DFT results

At the r²SCAN level, GdLuY$_{2}$RuBr$_{5}$ in No. 134 shows a density of 5.67 g/cm³, an energy above competing phases of -2 meV/atom and a cohesive energy of 4.56 eV/atom.
According to r²SCAN, SrNi4Si in P21/m (remark: the magnetic order is undecided) has a largest atomic moment of 0.34 μB, a magnetisation of 0.00 T, a size of the spin polarisation at Fermi level of 0.00 % and a lead of parallel spins over the best other order of -1 meV per magnetic atom.
At the r²SCAN+rVV10 level, Al2HfSe5 in Cmcm shows a volume of 27 Å³ per atom.
At the r²SCAN level, Be6ZnC2N2 in R-3m shows a volume of 7 Å³ per atom.